1. Si(001)-2×1, clean, simulated with four surface dimers per cell, reaction Ge2H6(g) → GeH3* + GeH3* (dissociative adsorption; the two halves go to facing atoms of two dimer rows) at whichever two nearby dimer atoms give the lowest path (bare Si and bare Si), 1.18 nm² surface cell: rev-vdW-DF2//r²SCAN+rVV10 (remark: r2SCAN+rVV10 missed its lab check on barriers; a spin crossing wasn't calculated; a state with two lone dangling bonds may have a lower, spin-polarized form) ΔE‡ (from the adsorbed state) 0.58 eV, apparent activation energy (TS relative to the separated reactants) -0.09 eV, Ea,overall (largest energy increase from any state to a later one) 0.58 eV
2. vacuum-separated Hf0.5Zr0.5O2 (-101) slab containing 8 cation layers and constructed from the monoclinic structure (space group P21/c), Hf and Zr ordered in alternating planes, 1 × (O → NH) per face per 35 Å² surface cell: r²SCAN+rVV10 (remark: not checked against measurements) (d_1,2 − d_bulk)/d_bulk for cation planes numbered from the surface (mean over both sides of the slab) -8.4 %, (d_2,3 − d_bulk)/d_bulk for cation planes numbered from the surface (mean over both sides of the slab) -0.2 %, (d_3,4 − d_bulk)/d_bulk for cation planes numbered from the surface (mean over both sides of the slab) 0.6 %, (d_4,5 − d_bulk)/d_bulk for cation planes numbered from the surface (mean over both sides of the slab) -1.1 %
3. OH⁻ formation from TiCl(OH)3 by gas-phase DEA with loss of neutral TiCl(OH)2: r²SCAN-D4//ωB97X-D3(BJ) (remark: not checked against measurements) thermochemical threshold Eth(0 K) 3.02 eV
4. cristobalite-like germanium(IV) selenide (space group I-42d), Zr substituting for Ge: r²SCAN+rVV10 with HSE06 band edges (remark: such peaks were too low in GaN) photoluminescence peak energy for radiative recombination of a valence-band hole with the defect in charge state -2 1.13 eV
5. low-density amorphous InGaZnO4 (5.24 g/cm³), O atom (bonded to 1 In and 2 Zn; to 1 In, 2 Ga and 1 Zn without the defect; 2.73 Å from the defect) at an O vacancy (charge 0; the missing O was bonded to 2 In and 2 Zn; nearest metals In at 1.8 Å, In at 2.2 Å, Zn at 2.5 Å and Zn at 2.6 Å): r²SCAN (remark: such values missed their lab check; a learned potential made the glass) C_Q (e²qQ/h) of ¹⁷O 4.48 MHz, EFG asymmetry parameter η 0.24
6. adsorbate cyclo[CH2CH2CH2CH2CH2] on a CoAl(110) slab with Al and Co both in the terminating layer: rev-vdW-DF2 (remark: this method missed its lab check) adsorption energy ΔE_ads (exothermic negative) -0.53 eV, formation energy relative to CH4(g) and H2(g) 2.93 eV
7. the reaction SiCl4* → SiCl3* + Cl* on Si-terminated tetragonal MoSi2(112) precovered with 12.1 O per nm², 1.24 nm² cell: RPBE//rev-vdW-DF2 (remark: the layer has a lower arrangement that the search missed; the surface itself rearranges; may include a further rebuilding of the surface) transition-state level on the energy profile, with the gas-phase reactant as zero 1.63 eV, transition-state destabilization relative to the clean surface, both energies referenced to the gas (positive = less stable) 0.28 eV
8. Σ3 (112) symmetric tilt grain boundary about the [1-10] axis in CsCl-type NiAl, with Mn substituting for Ni, solute concentration per unit boundary area: 2.49 nm⁻²: PBEsol + Landauer transport (remark: the same calculation in r2SCAN missed its lab check on pure metals' clean boundaries; what a magnetic solute adds depends strongly on the functional; may not be converged) AR_↑ 0.636 fΩ m², spin-down specific resistance 1.48 fΩ m²
9. two-atom system of uncharged Mn and Hf in free space, state: lowest found, energy reference: free atoms: scalar-relativistic MP2 (remark: not checked against measurements; lacks spin-orbit coupling, which matters here) interaction energy at a separation of 1 Å 115.0 eV, interaction energy at a separation of 1.1 Å 65.16 eV, interaction energy at a separation of 2 Å 1.704 eV
10. reaction B2* → 2 B* on Si-terminated MnP-type RhSi(011) (axes b < a < c): RPBE//rev-vdW-DF2 (remark: the saddle has no imaginary mode on a rigid slab) Ea from the adsorbed reactant 1.30 eV
11. amorphous multicomponent oxide with In, Ga and Zn cations in a mole ratio of 2:1:2, hydroxyl's O at interstitial H (charge +1): r²SCAN with a full core hole (remark: such values missed their lab check; a learned potential made the glass; some sites aren't minima in HSE06; some sites include a lasting rearrangement of the glass) site-averaged O K-edge XANES onset energy (14 sites, 0.25 Mb cross-section criterion, 1 eV broadening, energy scale aligned with the measured ZnO peak) 533.40 eV, O K-edge XAS leading-edge position at a cross section of 0.25 Mb, minimum over 14 absorbing sites, with 1 eV broadening and energies calibrated to the measured ZnO peak 532.63 eV, O K-edge XAS leading-edge position at a cross section of 0.25 Mb, maximum over 14 absorbing sites, with 1 eV broadening and energies calibrated to the measured ZnO peak 534.46 eV, site-to-site variation in the oxygen K-edge onset (1σ, 14 sites) 0.55 eV, site-averaged oxygen K-edge X-ray absorption onset for the 3 atoms bound to 2 indium and 1 zinc (taken at 0.25 Mb after 1 eV broadening and calibration to the experimental peak of ZnO) 532.90 eV, site-averaged oxygen K-edge X-ray absorption onset for the 3 atoms bound to 1 indium and 1 zinc (taken at 0.25 Mb after 1 eV broadening and calibration to the experimental peak of ZnO) 533.37 eV
12. dissociation of adsorbed SiHF into adsorbed SiH and F on the Co/Si-terminated CoSi(100) surface: rev-vdW-DF2 (remark: not checked against measurements) reaction energy relative to isolated adsorbed species, without coadsorbate interactions 0.33 eV
13. CF2/h-BN (freestanding monolayer), 0.74 intact molecules per nm²: r²SCAN+rVV10 adsorption-induced deformation energy of the surface 0.00 eV, adsorbate preparation energy 0.00 eV, adsorbate-slab interaction energy, excluding deformation energies -0.21 eV, ΔEc,nl on adsorption (nonlocal dispersion term) -0.11 eV, ΔZPVE upon adsorption 0.02 eV, highest harmonic wavenumber of the adsorbate 1194 1/cm
14. dissociation step *Ir(CH2CHCH2)2(CH2CHCH) → *Ir(CH2CHCH2)2 + *CH2CHCH on the (111) facet of Ir: RPBE//rev-vdW-DF2 Ea from the adsorbed reactant 0.19 eV
15. amorphous Al2O3 with a surface OH density of 7.2 nm⁻², Cl atom (bonded to Sn; Cl-Sn 2.39 Å; one of 2 alike) of intact adsorbed SnCl4, 0.90 nm⁻² coverage: r²SCAN ΔSCF on r²SCAN+rVV10 geometries (remark: its lab check passed, but had no case like this; one small patch, and a learned potential made the glass; the surface is metastable, as it has a lower form) Cl 2p3/2 binding energy (referenced to the vacuum level of the adsorbate-free surface, calibrated to one measured line) 203.88 eV
16. gas-phase dissociation InMe2(NMe3)⁺ → InMe(NMe3) + CH3⁺: ωB97M-V//ωB97X-D3(BJ) (remark: not checked against measurements) dissociation energy at 0 K 6.16 eV